Calculated properties

Rh(111): cyclo[CCHCHCHCHCH]* → cyclo[CCCHCHCHCH]* + H* was studied in harmonic transition-state theory on r2SCAN+rVV10//rev-vdW-DF2 (remark: the same calculation in rev-vdW-DF2 missed its lab check on barriers; the slab's lower magnetic state isn't used), where its log₁₀ of the forward rate constant kf (s⁻¹) at 200 °C equals 2.8, its log₁₀ of the forward rate constant kf (s⁻¹) at 300 °C equals 4.8, its log₁₀ of the forward rate constant kf (s⁻¹) at 400 °C equals 6.2 and its log10 of the backward rate constant in site⁻¹ s⁻¹ at 300 °C and unit coverages equals 7.0.
Within PBEsol on HSE06 geometries, an O monovacancy (VO) in monoclinic hafnia (charge -2, spin 1, on the O site with 4 Hf at a mean 2.20 Å, about C1 symmetry, nucleus: Hf with 7 O at 2.06 to 2.24 Å, 3.42 Å from the atom with the most spin) (remark: hardly checked against measurements for such a metal; the ground state is unsure; the orbital term is left out, and may be large; the isotropic part lacks core polarization) is found to have a ¹⁷⁷Hf isotropic hyperfine parameter a_iso of 11.4 MHz and an axial part (A∥ − A_iso)/2 of the ¹⁷⁷Hf hyperfine tensor of -0.48 MHz.
The (10-10) surface of NbSi2 (niobium disilicide) in P6422, hexagonal (outer planes as cut: Si/Si2/Nb/Si2 at depths of 0.0/0.7/1.3/2.0 Å) was studied in optB88-vdW//rev-vdW-DF2 (remark: not checked against measurements), where its surface energy σ (at mid-range chemical potentials) equals 2.26 J/m2.
Within optB88-vdW//rev-vdW-DF2, the surface reaction Ru(CH2CHCH2)_ads → Ru(CH2CCH2)_ads + H_ads on single-crystal Ru(0001) (remark: the same calculation in rev-vdW-DF2 missed its lab check) is found to have an Ea from the adsorbed reactant of 0.78 eV.
Within optB88-vdW//rev-vdW-DF2, the decomposition of MoBr2* to MoBr* + Br* over silicon-terminated tetragonal MoSi2(112) with preadsorbed oxygen (12.1 atoms/nm²) (1.24 nm² cell) (remark: this method puts whole depositions too far uphill; the surface itself rearranges; a bond is so stretched that an adsorbate may be little more than its pieces; the layer rearranges into a higher form than its reference, and a lower one may exist; the layer has a lower arrangement that the search missed; may include a further rebuilding of the surface; the products may have a lower form, or attract) is found to have a reaction energy relative to isolated adsorbed species, without coadsorbate interactions of 0.26 eV.
The reaction [C2H3O2]* + WCl5 → Cl* + [C2H3O2]WCl4* at a full inhibitor layer of acetic acid (bound by AcOH + OH* → C2H3O2* + H2O; 5.4 per nm²) on amorphous Al2O3 with 7.2 OH per nm² (1.11 nm² cell, gas at 10 Pa) was studied in transition-state theory on optB88-vdW//r2SCAN+rVV10 (remark: not checked against measurements; from a constrained structure, not a true saddle; one patch of a glass that a learned potential made; other bonds change too; the product can fall back, so it assumes a further step that takes 1 s; the reference layer relaxed to a lower form; the slab has a lower form; with estimated vibrations), where its log10 of the net rate per site in s⁻¹ at 250 °C, ignoring competing reactions equals -11.6, its log10 of the net rate per site in s⁻¹ at 400 °C, ignoring competing reactions equals -12.1 and its log10 of the net rate per site in s⁻¹ at 550 °C, ignoring competing reactions equals -12.5.
An O atom (bonded to 1 In and 3 Zn; 3.52 Å from the defect) at interstitial H (charge -1; as a hydroxyl; nearest metals Zn at 2.4 Å, In at 2.5 Å, Zn at 2.7 Å, Zn at 2.7 Å and In at 2.9 Å) in a-InGaZnO (In:Ga:Zn = 2:1:2) was studied in r²SCAN (remark: such values missed their lab check; a learned potential made the glass; metals trap two of the electrons, and in HSE06 such forms are almost never as stable as charge +1; includes a lasting rearrangement of the glass), where its ¹⁷O C_Q equals 2.55 MHz and its electric field gradient asymmetry parameter equals 0.35.
the gas-phase dissociative ionization e⁻ + WO(NMe2) → WO + NMe2⁺ + 2 e⁻ was studied in r2SCAN-D4//ωB97X-D3(BJ) (remark: not checked against measurements; a ground state's spin is unsure; the ion is taken intact, though it has a lower isomer), where its thermochemical threshold at 0 K equals 12.48 eV.